Calculations on RaGaSnH (P3m1) with r2SCAN+rVV10 yield a calculated band gap Eg of 0.4 eV.
Calculations on Y₂CuAu₃Al₄ (P-4m2) with r2SCAN yield a L* of 74, a CIELAB red-green coordinate a* of 10, a CIE 1976 b* coordinate of 2 and a chroma (C*ab) of 10.
Calculations on LiBa₂AgO₄ (P4/mmm) with r2SCAN yield a mean Bader atomic volume of lithium of 4.0 Å3, a mean Bader atomic volume of silver of 16.4 Å3, a mean Bader atomic volume of barium of 23.3 Å3 and a mean Bader atomic volume of oxygen of 15.2 Å3.
With HSE06, we obtain for monoclinic cacodylic acid (C₂H₇AsO₂) a calculated band gap Eg of 6.5 eV.
Calculations on Hf3Zr3FeAl2 (P-62m) with r2SCAN yield an absolute value of eQV_zz/h at the aluminum nucleus of 10.8 MHz and a max. NQR freq. (Al) of 3.23 MHz.
Calculations on ZrCrAs₂ (P-3m1) with r2SCAN yield a ρλ product along the least favorable axis of 57.4 ×10⁻¹⁶ Ω m².
With r2SCAN, we obtain for LaNi₂Al₉ (P6/mmm) a nearest-neighbour bond length d(Ni–Al) of 2.26 Å and a nearest-neighbour bond length d(La–Al) of 3.47 Å.
With r2SCAN, we obtain for LaPd₂SnSb (P4/nmm) a DOS(EF) (with SOC) of 0.59 per eV per atom.
Calculations on YPdPb (P-62m) with r2SCAN yield an Y 4d PDOS per atom integrated over occupied states of 2.0, an occupied Y 4d band centre relative to EF of -2.39 eV, a Pd 4d PDOS per atom integrated over occupied states of 9.3, an occupied Pd 4d band centre relative to EF of -3.44 eV, a Pb 6s PDOS per atom integrated over occupied states of 1.5 and an occupied Pb 6s band centre relative to EF of -9.21 eV.
Calculations on CsRbMoSe₄ (P2₁/m) with r2SCAN+rVV10 shifted to the HSE06 gap yield a RI (long-wavelength limit) of 2.46, an ion-clamped dielectric constant of 6.05, a real part of the complex refractive index at 589 nm of 3.30, a long-wavelength birefringence of 0.090, an optical birefringence at 589 nm of 0.494 and a threshold energy for direct absorption of 1 per micrometer of 1.97 eV.
With r2SCAN, we obtain for CsMgCoH6 (P312) an effective mass of electrons of 1.20 mₑ.
Calculations on C₁₁H₁₃BrO (P2₁) with r2SCAN+rVV10 shifted to the HSE06 gap yield a threshold energy for direct absorption of 1 per micrometer of 5.03 eV, a calculated absorption onset relative to the band gap of 0.15 eV, a threshold energy for direct absorption of 10 per micrometer of 5.16 eV, a 589 nm absorption coefficient due to k-conserving transitions of 0.00 per μm and a limiting efficiency of a 0.5-micrometre-thick solar cell based on the direct absorption spectrum of 0.0 %.
Calculations on Mg₃Sn₄ (R-3m) with r2SCAN yield an unscreened Drude ħω_p of 9.15 eV, a minimum Drude plasma frequency over polarization directions of 8.97 eV, an energy of the lowest plasmon mode of 13.23 eV, a −ε′/ε″ (633 nm) of 4.3, an absorptance averaged over the solar spectrum in the opaque limit of 14 % and a VLT (10 nm film) of 41 %.
Calculations on Ti6PdBi (Pm-3) with r2SCAN yield a nearest-neighbour Ti–Ti distance of 2.47 Å, a nearest-neighbour bond length d(Ti–Pd) of 2.86 Å and a nearest-neighbour bond length d(Ti–Bi) of 2.92 Å.
With r2SCAN+U, we obtain for Na₄Fe₂(PO₄)₃ (R-3c) a magnetization M of 0.0 μB per atom.
With r2SCAN, we obtain for YCuSi (P6₃/mmc) (remark: metallic, and in good metals electrons carry most of the heat) a Wiedemann–Franz electronic thermal conductivity at 300 K of 16 W m⁻¹ K⁻¹, a Pugh's ductility index (B/G) of 1.65, a longitudinal acoustic velocity of 5.84 km s⁻¹, a transverse sound velocity of 3.38 km s⁻¹, an average sound speed v_avg of 3.76 km s⁻¹, a Debye temperature (ΘD) of 422 K and a lower limit of lattice thermal conductivity of 1.0 W m⁻¹ K⁻¹.
Calculations on Cs₂KTlBi₂ (Ibam) with r2SCAN+rVV10 yield a Cs 5p PDOS per atom integrated over occupied states of 6.0, a DOS-weighted average of E − E_VBM over occupied Cs 5p states of -9.67 eV, a K 3p PDOS per atom integrated over occupied states of 6.0, a DOS-weighted average of E − E_VBM over occupied K 3p states of -14.84 eV, a Tl 6s PDOS per atom integrated over occupied states of 1.4 and a DOS-weighted average of E − E_VBM over occupied Tl 6s states of -5.88 eV.
Calculations on LiTl3V2Cl9 (C2/m) with r2SCAN+U yield a θCW of 58 K.
Calculations on K₂TlNpCl₆ (P2₁/c) with r2SCAN+U yield an absolute local spin moment on Np including SOC of 3.57 μB and a net spin moment with SOC of 3.88 μB per formula unit.
With r2SCAN, we obtain for Co₂Ga₃ (P-3m1) a G of 75.6 GPa, a Young's modulus of 192 GPa, a Poisson coefficient of 0.27, a ρ_calc of 8.06 g/cm^3, a bulk modulus B of 141 GPa and a universal anisotropy factor AU of 0.40.
With r2SCAN+U+rVV10, we obtain for KPbFe₂I₈ (P1) a magnetization M of 0.0 μB per atom.
With r2SCAN, we obtain for TiVSi (Pnma) a Ti-3d N(EF) per eV per Ti atom of 0.72, a V-3d N(EF) per eV per V atom of 0.86 and a Si-3p N(EF) per eV per Si atom of 0.11.
Calculations on CeCu₂Ge₂ (I4/mmm) with r2SCAN yield a formation energy from the elements of -0.6 eV atom⁻¹.
With r2SCAN, we obtain for Sc₄Mg₂Zr (Cmmm) an unscreened Drude ħω_p of 2.45 eV, a minimum Drude plasma frequency over polarization directions of 1.33 eV, an energy of the lowest plasmon mode of 13.17 eV, a −ε′/ε″ (633 nm) of 0.69, an absorptance averaged over the solar spectrum in the opaque limit of 36 % and a VLT (10 nm film) of 30 %.
With r2SCAN, we obtain for VMo₂Cr₃ (Cmmm) a magnetization M of 0.1 μB per atom.
Calculations on TaIr₅Al₄ (P4/mmm) with r2SCAN yield a calculated fundamental gap including spin–orbit effects of 0.00 eV.
With r2SCAN, we obtain for Pt₈As (I4/mmm) a mean interband ε″ (800–2500 nm) of 70.
With r2SCAN, we obtain for Sc3TiAl4 (P4/mmm) an unscreened Drude ħω_p of 2.93 eV, a minimum Drude plasma frequency over polarization directions of 2.77 eV, an energy of the lowest plasmon mode of 14.98 eV, an absorptance averaged over the solar spectrum in the opaque limit of 44 %, a VLT (10 nm film) of 18 % and a spectral extent of optical hyperbolicity of 0.00 eV.
With r2SCAN, we obtain for Pt₂CuGe (P4/mmm) a nearest-neighbour bond length d(Pt–Cu) of 2.69 Å and a nearest-neighbour bond length d(Pt–Ge) of 2.69 Å.
Calculations on Sr2Rh3Sb2 (C2/m) with r2SCAN yield a DOS(EF) (with SOC) of 0.55 per eV per atom.
With r2SCAN, we obtain for VMnAl (I4mm) a reflectance at a wavelength of 450 nm of 53 %, a reflectance at a wavelength of 550 nm of 52 %, a reflectance at a wavelength of 633 nm of 52 % and a reflectance at a wavelength of 650 nm of 52 %.
Calculations on Y₂Pd₂Zn₁₅ (R-3m) with r2SCAN yield a mean Bader charge on yttrium atoms of 1.68 e, a mean Bader charge on palladium atoms of -0.67 e and a mean Bader charge on zinc atoms of -0.13 e.